Pa-3 PtAs2(100) on I4/mmm Ba2SnO4(001) by r2SCAN+rVV10 with HSE06 band edges -> valence band offset of PtAs2 with respect to Ba2SnO4 3.54 eV, conduction band offset of PtAs2 with respect to Ba2SnO4 -0.170 eV
yttrium arsenide/cadmium selenide (10-10) Schottky junction by r²SCAN -> interfacial energy γ -0.862 J/m²
cubic aluminum(111) deposited on rhombohedral Bi2GeTe4(0001) by r2SCAN+rVV10 -> shortest interatomic distance across the interface 2.87 angstrom, interface dipole -0.234 eV
cubic SiC2N4(110) deposited on orthorhombic Ca3GeO(001) by r2SCAN+rVV10 -> work of separation 1.05 J/m², shortest interatomic distance across the interface 2.48 angstrom, interface dipole 2.12 eV
Imm2 Cu2SnTe3(010) on I-42d AgInS2(103), fit 3 by r2SCAN+rVV10 with HSE06 band edges (remark: this method failed a lab check: a barrier's change between two metals on one substrate) -> electron injection barrier 0.490 eV, hole injection barrier 0.964 eV
Fm-3m Pd(110) on R3m InGaZnO4(11-20) by r2SCAN+rVV10 (remark: this method failed a lab check: work of separation) -> work of separation 1.87 J/m²
P6/mmm YCu5(10-10) on F-43m ZnS(110) by r2SCAN+rVV10 -> shortest interatomic distance across the interface 2.35 angstrom, interface dipole -1.02 eV
hexagonal carbon(0001)/orthorhombic yttrium fluoride (010) by r2SCAN+rVV10 with HSE06 band edges (remark: this method failed a lab check: a barrier's change between two metals on one substrate) -> electron injection barrier 3.66 eV, hole injection barrier 6.66 eV
P63mc MoN(11-20) on R3m MoS2(0001) by r2SCAN+rVV10 with HSE06 band edges (remark: this method failed a lab check: a barrier's change between two metals on one substrate) -> electron injection barrier 0.414 eV, hole injection barrier 0.996 eV
cubic potassium oxide (111) deposited on titanium dioxide (100) (P42/mnm), lattice match 2 by r2SCAN+rVV10 -> work of separation 0.552 J/m², shortest interatomic distance across the interface 2.62 angstrom, interface dipole -3.34 eV
MnCo [Pm-3m] by r²SCAN -> theoretical density 8.25 g/cm³, energy relative to competing phases 71 meV atom⁻¹, cohesive energy of the solid 4.10 eV atom⁻¹, density of states at the Fermi level 0.74 per eV per atom
P63/mmc AlTi4N3(0001) on F-43m InAs(111)A by r2SCAN+rVV10 with HSE06 band edges (remark: this method failed a lab check: a barrier's change between two metals on one substrate) -> electron injection barrier 0.0173 eV, hole injection barrier 0.273 eV